DFT results

Within DFT (LDA), KTlPb2Cl6 in R3 (remark: doubtful: it relaxed to a cell whose proportions differ from the given one's by over 8%) is found to have a shear modulus (Hill average) of 2.97 GPa, a Young's modulus (Hill average) of 8.36 GPa, an elastic constant C11 of 43.19 GPa, an elastic constant C12 of 32.03 GPa, an elastic constant C13 of 15.34 GPa and an elastic constant C33 of 8.63 GPa.
Within MACE-MPA-0 (machine-learned potential), MgZn3S3Te in Pmn21 is found to have a shear modulus (Hill average) of 24.25 GPa, a Young's modulus (Hill average) of 63.76 GPa, a Poisson's ratio (Hill average) of 0.314, a longitudinal speed of sound in a polycrystal of 4.739 km/s, a transverse speed of sound in a polycrystal of 2.466 km/s and an elastic Debye temperature of 288.4 K.
Zr5Cd in P4/mmm was studied in PET-MAD-S 1.6 (machine-learned potential), where its shear modulus (Hill average) equals 23.54 GPa, its Young's modulus (Hill average) equals 63.92 GPa, its elastic constant C11 equals 121.3 GPa, its elastic constant C12 equals 33.59 GPa, its elastic constant C13 equals 66.47 GPa and its elastic constant C33 equals 98.27 GPa.
Within PET-OMat-S (machine-learned potential), Al3PAs2 in Cmc21 is found to have a shear modulus (Hill average) of 42.16 GPa, a Young's modulus (Hill average) of 105.7 GPa, a Poisson's ratio (Hill average) of 0.253, a Vickers hardness (empirical estimate) of 6.366 GPa, a longitudinal speed of sound in a polycrystal of 6.307 km/s and a transverse speed of sound in a polycrystal of 3.625 km/s.
Within DFT-PBEsol, chalcopyrite CuBSe2 is found to have a shear modulus (Hill average) of 52.43 GPa, a Young's modulus (Hill average) of 134.1 GPa, an elastic constant C11 of 152.6 GPa, an elastic constant C12 of 77.47 GPa, an elastic constant C13 of 78.01 GPa and an elastic constant C33 of 139.4 GPa.
CsScCdF6 in P312 was studied in PET-MAD-S 1.6 (machine-learned potential), where its shear modulus (Hill average) equals 10.20 GPa, its Young's modulus (Hill average) equals 27.58 GPa, its elastic constant C11 equals 58.31 GPa, its elastic constant C12 equals 38.56 GPa, its elastic constant C13 equals 19.41 GPa and its elastic constant C33 equals 32.10 GPa.
Within DFT-PBEsol, copper indium disulfide in R3m is found to have a shear modulus (Hill average) of 22.77 GPa, a Young's modulus (Hill average) of 61.71 GPa, an elastic constant C11 of 112.8 GPa, an elastic constant C12 of 58.44 GPa, an elastic constant C13 of 43.14 GPa and an elastic constant C33 of 124.5 GPa.
Within PET-MAD-S 1.6 (machine-learned potential), Sc4AsP2Bi in P2/m is found to have a shear modulus (Hill average) of 55.52 GPa, a Young's modulus (Hill average) of 136.2 GPa, a highest zone-centre vibration of the computed cell of 317.9 cm⁻¹, a Poisson's ratio (Hill average) of 0.227, a longitudinal speed of sound in a polycrystal of 5.506 km/s and a transverse speed of sound in a polycrystal of 3.274 km/s.
Within PET-MAD-S 1.6 (machine-learned potential), Zr2TiAg in P4/mmm (remark: doubtful: it relaxed to a cell whose proportions differ from the given one's by over 8%) is found to have a shear modulus (Hill average) of 29.33 GPa, a Young's modulus (Hill average) of 79.85 GPa, an elastic constant C11 of 126.4 GPa, an elastic constant C12 of 72.93 GPa, an elastic constant C13 of 89.84 GPa and an elastic constant C33 of 104.3 GPa.
Within DFT-PBEsol, Ba4Hf3PbO12 in P4/mmm is found to have a shear modulus (Hill average) of 94.92 GPa, a Young's modulus (Hill average) of 236.8 GPa, a Poisson's ratio (Hill average) of 0.248, a longitudinal speed of sound in a polycrystal of 5.801 km/s and a transverse speed of sound in a polycrystal of 3.360 km/s.
MnFe3Co2Ni2 in C222 was studied in PET-OMat-S (machine-learned potential), where its shear modulus (Hill average) equals 67.75 GPa, its Young's modulus (Hill average) equals 169.6 GPa, its highest zone-centre vibration of the computed cell equals 298.9 cm⁻¹, its energy of mixing from Mn2CoNi and Fe2CoNi in the I-4m2 structure equals 13.32 meV/atom, its Poisson's ratio (Hill average) equals 0.251 and its longitudinal speed of sound in a polycrystal equals 4.914 km/s.
Sc4LaBi3O12 in P1 was studied in DFT-PBEsol, where its shear modulus (Hill average) equals 62.35 GPa, its Young's modulus (Hill average) equals 157.8 GPa, its highest zone-centre vibration of the computed cell equals 670.9 cm⁻¹, its energy of mixing from ScBiO3 and ScLaO3 in the Cc structure equals 4.443 meV/atom, its Poisson's ratio (Hill average) equals 0.266 and its longitudinal speed of sound in a polycrystal equals 5.271 km/s.
Within MACE-MPA-0 (machine-learned potential), SrInN in P4/nmm is found to have a shear modulus (Hill average) of 30.80 GPa, a Young's modulus (Hill average) of 76.97 GPa, an elastic constant C11 of 84.30 GPa, an elastic constant C12 of 27.64 GPa, an elastic constant C13 of 31.29 GPa and an elastic constant C33 of 118.5 GPa.
Within SevenNet-l3i5 (machine-learned potential), Ti2RuNiAl2 in P-6m2 is found to have a shear modulus (Hill average) of 17.38 GPa, a Young's modulus (Hill average) of 50.32 GPa, an elastic constant C11 of 203.0 GPa, an elastic constant C12 of 192.7 GPa, an elastic constant C13 of 102.2 GPa and an elastic constant C33 of 242.0 GPa.
Nb2VFe3Ir3Ni3 in P-1 was studied in SevenNet-l3i5 (machine-learned potential), where its shear modulus (Hill average) equals 63.47 GPa, its Young's modulus (Hill average) equals 175.0 GPa, its highest zone-centre vibration of the computed cell equals 259.5 cm⁻¹, its energy of mixing from VFeIrNi and NbFeIrNi in the Pmmm structure equals -11.28 meV/atom, its Poisson's ratio (Hill average) equals 0.378 and its longitudinal speed of sound in a polycrystal equals 5.175 km/s.
Within PET-MAD-S 1.6 (machine-learned potential), Mg2Sc2Rh3 in R-3m is found to have a shear modulus (Hill average) of 36.18 GPa, a Young's modulus (Hill average) of 96.66 GPa, an elastic constant C11 of 159.7 GPa, an elastic constant C12 of 71.83 GPa, an elastic constant C13 of 69.46 GPa and an elastic constant C33 of 143.3 GPa.
Within MACE-MPA-0 (machine-learned potential), Mg2ZrS4 in C2/m is found to have a shear modulus (Hill average) of 21.56 GPa, a Young's modulus (Hill average) of 54.77 GPa, a highest zone-centre vibration of the computed cell of 358.0 cm⁻¹, a Poisson's ratio (Hill average) of 0.270, a longitudinal speed of sound in a polycrystal of 5.030 km/s and a transverse speed of sound in a polycrystal of 2.822 km/s.
YMn2Zn in R3m was studied in PET-OMat-S (machine-learned potential), where its shear modulus (Hill average) equals 40.64 GPa, its Young's modulus (Hill average) equals 102.4 GPa, its elastic constant C11 equals 140.8 GPa, its elastic constant C12 equals 41.75 GPa, its elastic constant C13 equals 40.97 GPa and its elastic constant C33 equals 114.2 GPa.
Ag2HgSnS2Te2 in C2 was studied in MACE-MPA-0 (machine-learned potential), where its shear modulus (Hill average) equals 10.30 GPa, its Young's modulus (Hill average) equals 28.18 GPa, its highest zone-centre vibration of the computed cell equals 264.2 cm⁻¹, its Poisson's ratio (Hill average) equals 0.368, its longitudinal speed of sound in a polycrystal equals 2.884 km/s and its transverse speed of sound in a polycrystal equals 1.319 km/s.
Ag2SnSSe2 in Cmc21 was studied in optPBE-vdW, where its shear modulus (Hill average) equals 10.42 GPa, its Young's modulus (Hill average) equals 28.78 GPa, its Poisson's ratio (Hill average) equals 0.381, its longitudinal speed of sound in a polycrystal equals 3.223 km/s, its transverse speed of sound in a polycrystal equals 1.411 km/s and its elastic Debye temperature equals 156.7 K.
MgO in F-43m was studied in DFT-PBEsol, where its shear modulus (Hill average) equals 45.59 GPa, its Young's modulus (Hill average) equals 121.4 GPa, its elastic constant C11 equals 145.7 GPa, its elastic constant C12 equals 106.8 GPa and its elastic constant C44 equals 79.66 GPa. Experiment gives MgO (cubic, Fm-3m) a Young's modulus of 320 GPa. Experiment gives MgO (periclase (rocksalt), Fm-3m) a shear modulus of 130.2 GPa (298 K, adiabatic).
Within MACE-MPA-0 (machine-learned potential), HgYOSe in C2 (remark: doubtful) is found to have a shear modulus (Hill average) of 15.65 GPa, a Young's modulus (Hill average) of 40.17 GPa, a Poisson's ratio (Hill average) of 0.284, a longitudinal speed of sound in a polycrystal of 2.738 km/s, a transverse speed of sound in a polycrystal of 1.505 km/s and an elastic Debye temperature of 175.4 K.
Within DFT (LDA), ScRhS in F-43m is found to have a shear modulus (Hill average) of 37.25 GPa, a Young's modulus (Hill average) of 102.9 GPa, an elastic constant C11 of 179.1 GPa, an elastic constant C12 of 127.7 GPa, an elastic constant C44 of 47.79 GPa and a Poisson's ratio (Hill average) of 0.382.
CaAgSbO4 in I-4 was studied in MACE-MPA-0 (machine-learned potential) (remark: doubtful: it relaxed to a cell whose proportions differ from the given one's by over 8%), where its shear modulus (Hill average) equals 9.33 GPa, its Young's modulus (Hill average) equals 25.99 GPa, its elastic constant C11 equals 49.09 GPa, its elastic constant C12 equals 36.25 GPa, its elastic constant C13 equals 35.99 GPa and its elastic constant C33 equals 47.64 GPa.